Within DD-RSH-CAM+SOC, Mg2ThS4 (Cmmm) is found to have a computed energy gap of 3.41 eV. InAl3P3Bi (P3m1) (P = 4.5 GPa) was studied in DFT (PBEsol), where its computed energy gap equals 0.00 eV. Within optPBE-vdW, tetragonal perovskite PbBaO3 ((100)-plane biaxial strain: +2%) (remark: doubtful: the gap is so narrow that the bands may be crossed or inverted) is found to have a computed energy gap of 0.06 eV. ordered InP0.5As0.5 (P3m1) (lattice fixed to that of In2PSb) was studied in HSE12, where its computed energy gap equals 0.38 eV. BaRh3Al2 (P6/mmm) was studied in HISS, where its computed energy gap equals 0.00 eV. Within DFT (PBEsol), ordered RbZnP0.5As0.5 (P-6m2) (lattice fixed to that of K2Zn2PAs) is found to have a computed energy gap of 0.71 eV. CdCaSrAsSb (Cmc2_1) (ε_[100] = -1%, uniaxial) was studied in hybrid DFT (HSE06), where its computed energy gap equals 1.15 eV. Within DFT (LDA), Y2TeH4 (R-3m) is found to have a computed energy gap of 0.74 eV. Bi2AgCuO4 (C2/m) was studied in DFT (r2SCAN), where its computed energy gap equals 1.29 eV. Within hybrid DFT (HSE06), K2BaSrI6 (R3) (-0.5% biaxial strain in the (0001) plane) is found to have a computed energy gap of 5.12 eV. Within DFT (r2SCAN), RuLa (Pm-3m) (lattice fixed to that of YRu) is found to have a computed energy gap of 0.00 eV. B7P2As3Sb2 (R3m) (+3.6% biaxial strain in the (11-20) plane, other dimensions held) was studied in DFT (r2SCAN), where its computed energy gap equals 0.34 eV.